First-principles data

We ran rev-vdW-DF2 on SiH3SiH2 adsorbed on Ni/Si-terminated NiSi(111) precovered with 1.9 dmap per nm² (1.54 nm² cell, dmap: 1-dimethylamino-2-propoxide) (remark: the layer has a lower arrangement that the search missed) and found that its net Bader charge of the adsorbate is -0.13 e, its Δφ on adsorption is 0.72 eV and its top harmonic vibrational frequency of the adsorbed species is 2153 1/cm.

We ran r2SCAN + harmonic transition-state theory on a threefold-coordinated Ga with a dangling bond, bonded to two As and one O, near the interface of Al2O3 on the Ga-terminated GaAs(001) surface (0.8 Å into the GaAs from interface 1, the upper cation-terminated (001) face of GaAs against Al2O3, total charge 0, reaction: among the atoms of Ga-H + HF, a step that breaks Ga-H, Al-O, Al-O, O-Al and F-H and forms Ga-O, O-Al, O-Al, Al-F, Al-F, Al-O, Al-O and H-H) (remark: one path at one site in one model; a more direct path may be much lower; the products have a lower arrangement; only H's modes are counted, with one too many at the saddle; no tunnelling; not checked against measurements) and found that its kH/kD for the reverse reaction at 125 °C is 0.9 and its kH/kD for the reverse reaction at 400 °C is 1.1.

We ran PBEsol on r2SCAN geometries on manganese diffusing by the vacancy mechanism in IrAl (Pm-3m, #221) (substitutional on the Ir site, paired with V_Ir) (remark: not checked against measurements; may not be converged with the cell's size) and found that its Eb(solute–vacancy), with Eb > 0 for attraction is -0.21 eV.

When the etch step (*Ge)GeF3 + *Ge-F → *Ge + *Ge + GeF4(g) (GeF4 leaving, with a neighbour's F; once the site has reacted with 2 F2) on Ge(110), with one F on each top Ge atom (1.36 nm² cell) is calculated with rev-vdW-DF2//r2SCAN+rVV10 (remark: r2SCAN+rVV10 missed its lab check on desorption; a better way to the gas may need less; may include the relief of strain in an etched pit; other bonds change too), the E_des of the gaseous product is -0.28 eV.

When a C atom (in C2H4; bonded to 2 H and C, and to 2 W of the surface) of the adsorbed product of the step Et* → CH2=CH2* + H* (earlier: Et is adsorbed alone) on adsorbate-free W (110) facet (adsorbate coverage of 0.88 per nm²) is calculated with PBEsol ΔSCF on r2SCAN+rVV10 geometries (remark: its lab check passed, but had no case like this; the product may have lower forms), the BE(C 1s) relative to the Fermi edge with single-line experimental calibration is 284.29 eV.

We ran binary-encounter-Bethe (BEB) theory on G0W0 levels//ωB97X-D3(BJ) on gaseous InCl3(OMe2) (name: trichloro(dimethyl ether)indium) (remark: not checked against measurements) and found that its total electron-impact ionization cross section Q_ion(100 eV) is 21.0 Å², its total electron-impact ionization cross section Q_ion(200 eV) is 16.8 Å², its total electron-impact ionization cross section Q_ion(500 eV) is 10.0 Å² and its total electron-impact ionization cross section Q_ion(1000 eV) is 6.12 Å².

We ran r2SCAN ΔSCF on r2SCAN+rVV10 geometries on a Zr atom (bonded to 4 Cl, and to 2 Ge of the surface) of intact adsorbed ZrCl4 on p(2×2) asymmetric-dimer phase of clean Si0.5Ge0.5(100) (adsorbate coverage of 0.82 per nm²) (remark: its lab check passed, but had no case like this; one random arrangement of the alloy; its calibration, in a metal, may not carry over; less sure, as electrons probably drifted into a level that the hole pulls down; less sure for a transition metal in a compound) and found that its Zr 3d5/2 binding energy (referenced to the vacuum level of the adsorbate-free surface, calibrated to one measured line) is 186.62 eV.

When an ordered monolayer of the sulfonic acid C6H6O3S (R-SO3H → RSO3* + ½ H2, R = phenyl) on clean RuAl(110) surface (3.19 × 10¹⁴ molecules/cm², 2 per cell) is calculated with rev-vdW-DF2 (remark: not checked against measurements; r2SCAN+rVV10's magnetism here may be an artefact), the work function of the unfunctionalized surface is 4.95 eV.

We ran HSE06 on Ga on Si's site near the interface of amorphous SiO2 on amorphous InGaZnO4 (1.9 Å into the amorphous SiO2 from interface 1, at a site bonded to 4 O) (remark: one site in one model; shallow levels aren't counted) and found that its lowest-formation-energy charge state with the Fermi level at the valence band edge of amorphous InGaZnO4 is 0.00 e and its stable charge q with the Fermi energy at the amorphous InGaZnO4 conduction-band edge is -1 e.

We ran HSE06 ΔSCF on r2SCAN+rVV10 geometries on a C atom (bonded to 2 O) of intact adsorbed CO2 on amorphous Al2O3 surface with F at an areal density of 7.2 atoms/nm² (adsorbate coverage of 0.90 per nm²) (remark: its lab check passed, but had no case like this; one small patch, and a learned potential made the glass; the surface is metastable, as it has a lower form; less sure, as electrons probably drifted into a level that the hole pulls down) and found that its C 1s binding energy (referenced to the vacuum level of the adsorbate-free surface, calibrated to one measured line) is 298.79 eV.

We ran optB88-vdW//rev-vdW-DF2 on Si3H8* → SiH3SiHSiH3* + H* on Ru/Si-terminated RuSi(110) (CsCl-type) with 7.2 Cl per nm² already adsorbed (slab cell with a surface area of 0.97 nm²) (remark: the same calculation in rev-vdW-DF2 missed its lab check on clean surfaces' barriers; the surface itself rearranges; the layer rearranges into a higher form than its reference, and a lower one may exist; an adsorbate has partly split; an adsorbed state may be short-lived; the barrier may be too high, as the path starts above the reactants' lowest state) and found that its reverse activation energy relative to the separately adsorbed products is 0.70 eV.

We ran HSE06 ΔSCF on r2SCAN geometries on the Cl(Se)–Mo(W) center in 2H-WSe2 (2H polytype, at the measured lattice, charge +1, atom: Cl with 1 Mo at 2.47 Å and 2 W at 2.47 Å, part of the defect) (remark: such values missed their lab check, which had only other elements) and found that its Cl 2p XPS chemical shift vs. Cl on the Se site (q = +1) is -0.12 eV.

When the band of the symmetric Hf-O stretch of OH bonded to two Hf (mixed with the symmetric Hf-O stretch of O bonded to two Hf; 3 modes per cell) at the reacting site before the step (O)2HfCl2* + H2O → (O)2HfCl(OH)* + HCl (earlier: HfCl4 binds at O-H and loses Cl as HCl, then the grafted group loses Cl as HCl to another O-H) on HfO2(-111) (monoclinic, hydroxylated, terminal OH 2.3/nm², bridging OH 2.3/nm²) (1.3 nm² per periodic cell) is calculated with r2SCAN+rVV10 (remark: such values missed their lab check in r2SCAN+rVV10; less sure, as it couples to atoms that were held), the intensity-weighted average harmonic wavenumber is 477 1/cm and the harmonic freq. (deuterated, H → D) is 473 1/cm.

We ran ωB97X-D3(BJ) on the protolytic ligand substitution of PtF6(g) with CH3C(O)OH(g) that produces Pt(CH3C(O)O)F5(g) and releases HF(g) and found that its internuclear separation of the reacting Pt–F bond in the first reactant is 1.82 Å, its Mayer bond index for the Pt-F bond that reacts in the first reactant is 0.93, its atomic charge of Pt in the first reactant from Hirshfeld population analysis is 1.05 e, its internuclear distance of the reacting H–O bond in the second reactant is 0.97 Å and its Mayer bond order (MBO) of the reactive H–O bond in the second reactant is 0.95.

When the C(Si)–C(Si) center in Si (μ_tot(q = -1) = 1 μB, μ_tot(q = -2) = 0 μB) is calculated with r2SCAN + one-dimensional multiphonon theory with HSE06 coupling (remark: the pair isn't bound at some charges; from an extrapolated curve; other routes probably dominate; such values missed their lab check badly, and real capture can be far faster), the direct non-radiative multiphonon capture cross-section for holes at 300 K, defect initially in charge state -2 is 2.9e-23 cm².

We ran transition-state theory on r2SCAN+rVV10 on the isolated Ta adatom on Ir(111) at an A step (square microfacet) (remark: this method missed its lab check on barriers) and found that its terrace diffusion hop rate per path at 25 °C is 480 s⁻¹, its terrace diffusion hop rate per path at 100 °C is 43000 s⁻¹, its terrace diffusion hop rate per path at 250 °C is 7.4e+06 s⁻¹ and its terrace diffusion hop rate per path at 400 °C is 1.3e+08 s⁻¹.